crystal  symmetry  method  cell length a [Å]  c [Å]  crystal density [g cm⁻³]  mean distance to the closest neighbouring atom [Å]  minimum distance between any two atoms [Å]
NbFe3Ga2  P-3m1  PBEsol  4.110  10.03  9.052  2.480  2.460